Formula	Space group	Case	Method	Remark	Result
clean tungsten (110) surface	-	ordered monolayer of the thiol C18H38S (R-SH → RS* + ½ H2, R = octadecyl), 4.04 molecules per nm², 2 per cell	BEEF-vdW on rev-vdW-DF2 geometries	not checked against measurements	reaction energy per molecule (from the uncoated surface and the gas, negative if favourable) -3.25 eV; work function of the uncoated surface 5.07 eV
In-Ga-Zn oxide (amorphous, 2:3:1 metal atomic ratio)	-	Ga atom (bonded to 5 O at 1.85 to 2.03 Å), defect-free, quenched sample 3	r²SCAN	such values missed their lab check; a learned potential made the glass	quadrupole coupling C_Q of ⁷¹Ga 19.7 MHz; field-gradient asymmetry η 0.60
In-Ga-Zn oxide (amorphous, 1:3:2 metal atomic ratio)	-	O atom (bonded to 1 In, 2 Ga and 1 Zn; 3.98 Å from the defect) at interstitial H (charge -1; as a hydroxyl; nearest metals Ga at 2.4 Å, Zn at 2.5 Å, In at 2.6 Å, Zn at 2.8 Å and Zn at 2.8 Å)	r²SCAN	not checked against measurements; a learned potential made the glass; metals trap two of the electrons, and in HSE06 such forms are almost never as stable as charge +1; without the cell's charged background, about 0.2 eV higher per unit of positive charge; with the core hole its sign may differ	initial-state O 1s binding-energy shift (relative to its element's mean in the defect-free film) 0.17 eV; initial-state O 1s binding-energy shift (relative to the same atom without the defect) 0.03 eV
In-Ga-Zn oxide (amorphous, 3:2:1 metal atomic ratio)	-	Ga atom (bonded to 4 O at 1.82 to 1.87 Å) (the lower in coupling of 2 such), defect-free, quenched sample 6	HSE06 on r²SCAN geometries	such values missed their lab check; a learned potential made the glass; the sign means little, as η is near 1	quadrupole coupling C_Q of ⁷¹Ga 10.7 MHz
InP	F-43m	ordered alloy with Si on 1 of 8 P sites, neutral In8P7Si cell of symmetry F-43m, in shear on (111) along [11-2], other stresses relaxed	HSE06 on r²SCAN geometries	on a coarse k-mesh that may miss the band edges	band gap (from the highest filled to the lowest empty level, so zero if the guest adds carriers, at r2SCAN's highest stress) 0.00 eV
bare Si(111), with adatoms and rest atoms (2×2)	-	surface Si atom (bonded to 3 Si, and to N of the adsorbate; 1.1 Å below the adsorbate-free surface's top heavy atom) beside intact adsorbed pyridine, coverage 0.65 per nm²	r²SCAN+rVV10	the real surface's full reconstruction is left out	shortest bond length Si-Si 2.35 Å; longest bond length Si-Si 2.37 Å; bond length Si-N (to the adsorbate) 1.81 Å
Ta(110) slab, initially bare, with Cl surface coverage of 9.8 atoms per square nanometre	-	reaction Cl(g) → Cl(surface), 0.92 nm² cell	rev-vdW-DF2//r²SCAN+rVV10	r2SCAN+rVV10 missed its lab check	mean reaction energy (from zero up to this coverage) -4.47 eV
amorphous Ga-Zn oxide (Ga:Zn = 2:1)	-	O atom (bonded to 2 Ga and 1 Zn; 2.38 Å from the defect) at interstitial H (charge -1; as a hydroxyl; nearest metals Ga at 2.4 Å, Ga at 2.6 Å, Ga at 2.8 Å, Ga at 2.9 Å and Ga at 3.1 Å)	r²SCAN	such values missed their lab check; a learned potential made the glass; metals trap two of the electrons	quadrupole coupling C_Q of ¹⁷O 4.81 MHz; field-gradient asymmetry η 0.89